Relaxed structures from a DFT study of F on C's site at the Si core of the 90° Shockley partial in SiC (F-43m)

They can include metastable forms and reference structures, such as a clean host or a free molecule. Learned potentials proposed many of the starting structures, and made any amorphous part.

The defect in the dipole's cell (C287FSi288, charge +2, net moment 1 μB), relaxed in r2SCAN:
576
Lattice="15.0888 -15.1411 0.0158 16.9147 15.1411 -0.0209 0 0 12.3218" pbc="T T T"
C 15.71 -12.922 0.016
Si 17.451 -12.271 0.022
C 12.055 -10.419 0.011
C 17.393 -10.388 0.013
Si 13.835 -9.779 0.011
Si 19.14 -9.722 0.009
C 8.445 -7.889 0.016
C 19.135 -7.856 0.006
C 20.928 -5.373 0.004
Si 22.702 -4.779 0.02
Si 6.625 -4.704 0.013
C 22.755 -2.896 0.021
C 27.851 -2.916 0.007
C 6.606 -2.742 0.015
Si 2.891 -2.189 0.015
C 2.634 -0.3 0.038
C 14.255 -0.315 0
Si 0.814 0.328 0.005
C 16.26 2.213 -0.006
C 27.269 2.156 0.006
C 5.84 2.342 0.022
Si 29.043 2.826 -0.004
Si 12.788 2.881 -0.004
C 12.846 4.749 0.002
C 18.148 4.737 -0.001
C 23.546 4.68 0.028
Si 25.35 5.32 0.004
Si 14.618 5.373 -0.001
Si 19.948 5.357 0.003
C 9.341 7.247 -0.005
C 14.632 7.251 0.004
C 19.972 7.263 0.002
Si 11.106 7.857 0.017
Si 16.4 7.888 -0.001
Si 21.763 7.89 0.006
C 11.085 9.717 0.045
C 16.37 9.777 -0.004
C 21.752 9.812 -0.003
Si 12.831 10.357 0.005
Si 18.135 10.412 -0.006
C 18.048 12.305 -0.013
Si 14.476 12.908 -0.017
Si 10.765 0.464 0.091
Si 23.541 2.753 0.064
Si 24.526 -2.321 0.169
Si 6.101 0.509 0.188
C 25.059 -0.499 0.606
Si 8.5 0.527 1.201
C 26.593 -0.493 1.317
C 13.054 -12.936 1.549
C 20.022 -10.338 1.55
C 11.133 -7.896 1.547
C 16.491 -7.879 1.546
C 21.777 -7.873 1.538
Si 12.933 -7.26 1.546
Si 23.548 -7.284 1.548
Si 18.259 -7.239 1.546
C 12.97 -5.357 1.543
C 18.292 -5.361 1.542
C 7.557 -5.305 1.55
Si 9.379 -4.717 1.517
Si 14.777 -4.73 1.541
Si 20.068 -4.745 1.544
C 20.15 -2.864 1.536
C 14.878 -2.838 1.54
C 9.428 -2.749 1.468
Si 11.344 -2.162 1.519
Si 16.697 -2.202 1.534
C 22.169 -0.379 1.486
C 16.921 -0.316 1.518
Si 13.438 0.335 1.541
Si 18.753 0.314 1.493
Si 30.176 0.312 1.513
C 13.615 2.217 1.534
C 18.95 2.202 1.524
C 8.432 2.369 1.491
Si 20.789 2.805 1.531
Si 15.408 2.85 1.534
Si 4.955 2.953 1.542
Si 10.184 2.957 1.527
C 15.483 4.736 1.539
C 20.842 4.711 1.541
C 26.243 4.661 1.539
C 10.214 4.8 1.536
Si 6.693 5.418 1.512
Si 11.984 5.386 1.542
Si 17.269 5.369 1.538
C 17.29 7.261 1.539
C 22.668 7.252 1.549
Si 13.749 7.876 1.545
Si 19.072 7.892 1.54
C 13.718 9.751 1.547
C 19.05 9.792 1.536
Si 15.467 10.397 1.536
Si 20.827 10.433 1.539
C 15.38 12.283 1.524
Si 17.117 12.932 1.525
C 16.899 14.824 1.522
Si 14.81 -12.293 1.555
C 14.738 -10.404 1.551
Si 11.132 -9.814 1.553
Si 16.501 -9.763 1.552
Si 7.545 -7.25 1.559
C 23.544 -5.44 1.557
Si 25.295 -4.834 1.624
C 3.846 -2.807 1.556
Si 21.926 -2.268 1.551
Si 26.969 -2.328 1.555
Si 5.621 -2.132 1.583
C 11.635 -0.289 1.555
Si 3.441 0.359 1.581
C 3.252 2.242 1.551
Si 26.267 2.721 1.552
Si 22.651 5.323 1.567
C 11.989 7.245 1.554
C 25.266 -2.993 1.714
C 5.282 -0.25 1.658
C 24.382 2.107 1.656
Si 23.919 0.232 1.868
C 8.957 -0.26 2.921
Si 8.556 -2.12 3.031
C 29.284 -0.336 3.014
Si 21.337 0.271 3.015
Si 27.403 0.263 2.964
Si 7.572 2.98 3.031
C 15.711 -12.923 3.097
Si 17.451 -12.271 3.104
C 12.052 -10.427 3.089
C 17.391 -10.392 3.095
Si 13.832 -9.784 3.089
Si 19.139 -9.737 3.094
C 8.444 -7.89 3.096
C 13.825 -7.889 3.084
C 19.129 -7.873 3.088
Si 10.24 -7.251 3.084
Si 15.608 -7.253 3.085
Si 20.894 -7.262 3.082
C 15.647 -5.364 3.08
C 20.905 -5.409 3.083
C 10.265 -5.315 3.073
Si 22.672 -4.839 3.09
Si 6.649 -4.657 3.097
Si 12.09 -4.712 3.08
Si 17.433 -4.729 3.08
C 22.677 -3.015 3.087
C 27.853 -2.902 3.102
C 12.163 -2.809 3.082
C 17.534 -2.843 3.074
C 6.644 -2.679 3.094
Si 2.872 -2.196 3.094
Si 14.024 -2.194 3.08
Si 19.326 -2.219 3.073
C 2.618 -0.303 3.107
C 14.257 -0.309 3.083
C 19.54 -0.331 3.051
Si 0.812 0.328 3.082
Si 16.085 0.327 3.069
Si 10.802 0.376 3.074
C 10.99 2.248 3.061
C 16.268 2.213 3.069
C 21.653 2.158 3.094
C 27.243 2.161 3.065
C 5.821 2.358 3.087
Si 18.077 2.842 3.068
Si 29.031 2.815 3.063
Si 12.778 2.862 3.073
C 12.837 4.738 3.081
C 18.152 4.736 3.075
C 23.543 4.68 3.128
C 7.571 4.818 3.055
Si 25.351 5.318 3.087
Si 9.341 5.413 3.073
Si 14.614 5.366 3.08
Si 19.952 5.356 3.081
C 14.628 7.246 3.083
C 9.337 7.259 3.081
C 19.976 7.264 3.079
Si 11.109 7.853 3.1
Si 16.397 7.884 3.08
Si 21.769 7.897 3.086
C 11.094 9.703 3.128
C 16.365 9.772 3.076
C 21.765 9.826 3.077
Si 12.831 10.361 3.093
Si 18.128 10.407 3.074
C 18.036 12.298 3.066
Si 14.47 12.917 3.057
Si 5.918 0.526 3.209
Si 23.53 2.754 3.185
Si 24.359 -2.345 3.267
C 23.844 -0.511 3.731
Si 8.136 0.535 4.349
C 22.302 -0.499 4.402
C 26.738 -0.381 4.55
C 13.038 -12.94 4.626
Si 14.802 -12.297 4.633
C 14.733 -10.408 4.632
C 20.026 -10.353 4.639
Si 11.15 -9.791 4.629
Si 16.497 -9.766 4.633
C 11.144 -7.882 4.621
C 16.488 -7.882 4.627
C 21.776 -7.869 4.625
Si 12.938 -7.254 4.622
Si 23.548 -7.273 4.638
Si 7.543 -7.245 4.637
Si 18.256 -7.242 4.626
C 12.975 -5.355 4.614
C 18.287 -5.367 4.623
C 23.546 -5.423 4.644
C 7.551 -5.307 4.632
Si 20.062 -4.759 4.622
Si 9.365 -4.678 4.619
Si 14.779 -4.729 4.618
C 20.136 -2.887 4.618
C 3.816 -2.827 4.628
C 14.884 -2.839 4.612
C 9.397 -2.738 4.604
Si 21.908 -2.325 4.609
Si 26.964 -2.271 4.632
Si 5.584 -2.165 4.637
Si 11.293 -2.159 4.633
Si 16.698 -2.2 4.613
C 16.922 -0.315 4.606
Si 13.426 0.345 4.623
Si 18.733 0.319 4.595
Si 30.151 0.309 4.575
C 3.252 2.24 4.631
C 13.623 2.224 4.612
C 18.939 2.207 4.612
C 8.424 2.331 4.571
Si 20.769 2.819 4.618
Si 26.338 2.802 4.638
Si 4.968 2.929 4.647
Si 10.195 2.924 4.603
Si 15.417 2.851 4.611
C 15.487 4.737 4.618
C 20.835 4.72 4.625
C 26.279 4.707 4.622
C 10.208 4.778 4.61
Si 22.644 5.335 4.649
Si 6.692 5.421 4.604
Si 11.983 5.379 4.625
Si 17.272 5.367 4.617
C 11.986 7.24 4.637
C 17.289 7.258 4.619
C 22.664 7.256 4.63
Si 13.749 7.871 4.625
Si 19.07 7.885 4.62
C 13.72 9.744 4.627
C 19.042 9.783 4.614
Si 15.466 10.397 4.616
Si 20.817 10.417 4.617
C 15.376 12.287 4.603
Si 17.114 12.932 4.606
C 16.889 14.825 4.593
Si 25.304 -4.822 4.683
C 25.281 -2.971 4.739
C 5.2 -0.284 4.697
C 11.546 -0.269 4.652
Si 3.409 0.356 4.652
C 24.556 2.141 4.741
Si 24.989 0.258 4.954
C 7.797 -0.299 5.982
Si 21.508 0.262 6.045
C 10.278 -5.341 6.138
C 12.195 -2.826 6.139
Si 8.323 -2.163 6.09
Si 14.036 -2.197 6.149
Si 19.336 -2.215 6.149
C 14.283 -0.312 6.142
C 19.624 -0.333 6.097
C 29.368 -0.339 6.133
Si 16.087 0.328 6.14
Si 27.569 0.262 6.085
C 21.684 2.16 6.136
C 11.07 2.357 6.147
Si 7.574 2.956 6.124
C 7.574 4.801 6.137
C 18.04 12.301 6.149
Si 14.477 12.908 6.146
C 15.708 -12.924 6.175
Si 17.448 -12.274 6.183
C 12.056 -10.421 6.171
C 17.392 -10.391 6.173
Si 13.835 -9.78 6.172
Si 19.139 -9.727 6.17
C 8.444 -7.887 6.176
C 13.825 -7.885 6.165
C 19.135 -7.859 6.165
Si 10.244 -7.255 6.159
Si 15.608 -7.25 6.166
Si 20.905 -7.242 6.165
C 15.646 -5.36 6.161
C 20.928 -5.373 6.167
Si 22.702 -4.779 6.182
Si 6.601 -4.708 6.173
Si 12.095 -4.722 6.15
Si 17.433 -4.726 6.161
C 22.755 -2.896 6.183
C 27.852 -2.915 6.169
C 6.529 -2.81 6.17
C 17.536 -2.838 6.155
Si 2.88 -2.199 6.178
C 2.631 -0.307 6.197
Si 0.81 0.327 6.167
Si 6.04 0.376 6.214
C 16.268 2.214 6.152
C 27.269 2.155 6.168
C 5.866 2.265 6.165
Si 18.074 2.846 6.151
Si 23.54 2.753 6.225
Si 29.043 2.825 6.157
Si 12.827 2.909 6.155
C 18.149 4.736 6.159
C 23.546 4.681 6.189
C 12.865 4.77 6.163
Si 25.35 5.322 6.165
Si 9.342 5.4 6.151
Si 14.63 5.384 6.161
Si 19.947 5.354 6.164
C 9.339 7.249 6.158
C 14.637 7.259 6.165
C 19.966 7.254 6.163
Si 11.106 7.859 6.179
Si 16.402 7.89 6.16
Si 21.755 7.882 6.168
C 11.085 9.718 6.207
C 16.368 9.778 6.157
C 21.734 9.788 6.158
Si 12.832 10.358 6.166
Si 18.131 10.409 6.155
Si 24.526 -2.321 6.331
Si 10.936 0.511 6.253
C 25.058 -0.499 6.768
Si 8.843 0.511 7.257
C 26.593 -0.493 7.479
C 9.424 -2.763 7.585
C 22.167 -0.378 7.647
C 8.446 2.312 7.633
C 13.056 -12.937 7.711
Si 14.813 -12.294 7.718
C 14.739 -10.405 7.712
C 20.025 -10.352 7.698
Si 11.132 -9.815 7.71
Si 16.502 -9.764 7.713
C 11.135 -7.899 7.7
C 16.491 -7.879 7.707
C 21.775 -7.874 7.703
Si 12.932 -7.26 7.703
Si 23.547 -7.285 7.712
Si 7.545 -7.244 7.718
Si 18.259 -7.239 7.705
C 12.971 -5.356 7.696
C 18.291 -5.36 7.702
C 23.544 -5.441 7.719
C 7.556 -5.306 7.705
Si 9.376 -4.69 7.653
Si 14.776 -4.728 7.699
Si 20.067 -4.744 7.705
C 20.148 -2.862 7.697
C 3.834 -2.814 7.722
C 14.878 -2.834 7.696
Si 21.924 -2.268 7.712
Si 26.969 -2.329 7.717
Si 5.611 -2.151 7.733
Si 11.348 -2.16 7.663
Si 16.696 -2.199 7.693
C 11.759 -0.3 7.71
C 16.922 -0.313 7.68
Si 13.504 0.333 7.699
Si 18.753 0.316 7.655
Si 30.182 0.312 7.679
Si 3.47 0.352 7.734
C 3.253 2.235 7.702
C 13.64 2.222 7.695
C 18.951 2.203 7.686
Si 26.267 2.722 7.714
Si 20.789 2.805 7.692
Si 4.961 2.928 7.688
Si 15.422 2.855 7.696
Si 10.202 2.956 7.684
C 15.491 4.74 7.7
C 20.842 4.711 7.703
C 26.243 4.661 7.699
C 10.216 4.799 7.698
Si 22.651 5.324 7.728
Si 6.69 5.417 7.674
Si 11.99 5.388 7.702
Si 17.273 5.371 7.7
C 11.989 7.247 7.716
C 17.291 7.262 7.701
C 22.667 7.251 7.71
Si 13.75 7.877 7.707
Si 19.072 7.891 7.701
C 13.719 9.753 7.71
C 19.046 9.789 7.698
Si 15.469 10.398 7.699
Si 20.824 10.427 7.698
C 15.382 12.284 7.688
Si 17.121 12.932 7.691
C 16.913 14.825 7.692
Si 25.295 -4.834 7.786
C 5.311 -0.259 7.783
C 24.381 2.107 7.817
C 25.266 -2.993 7.876
Si 23.917 0.232 8.029
C 9.148 -0.308 8.915
Si 8.618 -2.141 9.142
Si 27.404 0.263 9.125
C 12.052 -10.427 9.25
Si 13.833 -9.783 9.25
Si 19.141 -9.74 9.247
C 13.824 -7.888 9.244
C 19.129 -7.875 9.244
Si 10.244 -7.258 9.234
Si 15.607 -7.252 9.245
Si 20.893 -7.26 9.242
C 15.645 -5.362 9.24
C 20.903 -5.408 9.244
C 10.274 -5.336 9.207
Si 12.093 -4.717 9.233
Si 17.432 -4.728 9.241
Si 6.66 -4.646 9.249
C 22.677 -3.015 9.248
C 12.174 -2.813 9.234
C 17.532 -2.841 9.236
C 6.669 -2.665 9.249
Si 14.03 -2.192 9.238
Si 19.324 -2.218 9.235
C 19.537 -0.33 9.214
C 29.287 -0.336 9.176
Si 10.886 0.343 9.211
Si 16.094 0.328 9.241
Si 21.335 0.271 9.177
C 11.006 2.233 9.214
C 16.272 2.214 9.236
C 27.244 2.161 9.226
C 5.799 2.379 9.242
Si 18.079 2.844 9.232
Si 29.033 2.815 9.224
Si 12.786 2.859 9.23
Si 7.553 2.968 9.173
C 12.841 4.735 9.24
C 18.154 4.738 9.238
C 7.579 4.807 9.211
Si 25.35 5.317 9.247
Si 9.344 5.406 9.234
Si 14.617 5.367 9.24
Si 19.953 5.359 9.242
C 14.63 7.247 9.244
C 9.338 7.255 9.243
C 19.979 7.268 9.241
Si 16.399 7.886 9.241
Si 21.773 7.902 9.245
C 16.369 9.775 9.239
C 21.772 9.833 9.237
Si 18.133 10.411 9.237
C 18.046 12.304 9.233
Si 14.471 12.917 9.219
C 15.719 -12.923 9.259
Si 17.46 -12.277 9.264
C 17.394 -10.396 9.254
C 8.444 -7.892 9.255
Si 22.671 -4.839 9.251
C 27.854 -2.902 9.264
Si 2.889 -2.191 9.261
C 2.671 -0.296 9.285
C 14.277 -0.307 9.263
Si 0.842 0.329 9.252
Si 5.975 0.534 9.344
C 21.652 2.158 9.256
Si 23.529 2.754 9.346
C 23.543 4.679 9.289
Si 11.109 7.851 9.262
C 11.094 9.701 9.29
Si 12.831 10.36 9.255
Si 24.358 -2.345 9.428
C 23.843 -0.511 9.892
Si 8.106 0.557 10.069
C 22.301 -0.499 10.563
C 9.459 -2.815 10.732
C 26.737 -0.381 10.709
Si 30.156 0.31 10.735
C 8.412 2.257 10.722
C 13.041 -12.939 10.786
Si 14.806 -12.297 10.794
C 14.734 -10.408 10.792
C 20.024 -10.337 10.797
Si 11.15 -9.792 10.79
Si 16.5 -9.766 10.792
C 11.143 -7.883 10.781
C 16.488 -7.882 10.787
C 21.778 -7.868 10.782
Si 12.937 -7.254 10.783
Si 23.548 -7.274 10.798
Si 7.545 -7.249 10.796
Si 18.256 -7.243 10.785
C 12.973 -5.355 10.776
C 18.286 -5.368 10.783
C 23.546 -5.423 10.804
C 7.563 -5.307 10.79
Si 20.061 -4.758 10.782
Si 25.304 -4.822 10.844
Si 9.396 -4.735 10.754
Si 14.778 -4.729 10.78
C 20.135 -2.887 10.779
C 3.855 -2.803 10.794
C 14.882 -2.839 10.777
Si 21.907 -2.324 10.77
Si 26.963 -2.271 10.793
Si 11.324 -2.178 10.788
Si 16.697 -2.201 10.777
Si 5.63 -2.114 10.798
C 11.53 -0.285 10.834
C 16.921 -0.315 10.779
Si 13.412 0.339 10.801
Si 18.732 0.319 10.761
Si 3.48 0.359 10.848
C 3.258 2.242 10.799
C 13.612 2.218 10.779
C 18.938 2.208 10.776
Si 15.409 2.849 10.775
Si 20.769 2.82 10.781
Si 26.338 2.801 10.799
Si 4.959 2.95 10.795
Si 10.18 2.888 10.755
C 15.485 4.735 10.78
C 20.835 4.722 10.787
C 26.279 4.706 10.782
C 10.202 4.753 10.767
Si 22.644 5.336 10.81
Si 6.693 5.422 10.759
Si 11.977 5.367 10.783
Si 17.271 5.368 10.778
C 11.984 7.231 10.797
C 17.292 7.261 10.78
C 22.666 7.259 10.791
Si 13.747 7.867 10.786
Si 19.075 7.893 10.78
C 13.72 9.742 10.788
C 19.054 9.793 10.776
Si 15.467 10.397 10.777
Si 20.833 10.437 10.774
C 15.379 12.288 10.765
Si 17.119 12.934 10.767
C 16.898 14.826 10.752
C 25.281 -2.972 10.9
C 5.311 -0.229 10.931
C 24.556 2.141 10.902
Si 24.988 0.258 11.115
F 8.075 -0.691 11.231
Si 8.46 -2.406 12.235
Si 21.509 0.262 12.207
Si 27.569 0.262 12.243
C 13.824 -7.884 12.327
Si 10.247 -7.265 12.325
Si 15.608 -7.251 12.327
Si 20.906 -7.241 12.323
C 15.645 -5.361 12.323
C 10.28 -5.349 12.31
Si 12.1 -4.727 12.319
Si 17.433 -4.728 12.322
C 12.195 -2.829 12.315
C 17.536 -2.84 12.318
Si 14.035 -2.201 12.318
Si 19.337 -2.216 12.311
C 19.626 -0.334 12.26
C 29.366 -0.339 12.289
Si 16.073 0.326 12.31
C 21.684 2.159 12.297
C 11.014 2.305 12.316
Si 18.07 2.845 12.313
Si 7.572 2.959 12.277
C 7.579 4.804 12.284
Si 9.345 5.398 12.306
